First-principles data

Within r²SCAN, an O atom (bonded to 3 In and 1 Zn; 3.67 Å from the defect) at interstitial H (charge -1; as H on metal; nearest metals Zn at 1.7 Å, In at 1.8 Å, Zn at 2.9 Å, Ga at 3.2 Å and In at 3.4 Å) in amorphous InGaZnO4 (cooled at 270 K/ps) (remark: not checked against measurements; a learned potential made the glass; usually not the lowest form at this charge; includes a lasting rearrangement of the glass; without the cell's charged background, about 0.2 eV higher per unit of positive charge; with the core hole its sign may differ) is found to have an initial-state O 1s binding-energy shift (relative to its element's mean in the defect-free film) of -0.34 eV and an initial-state O 1s binding-energy shift (relative to the same atom without the defect) of -0.28 eV.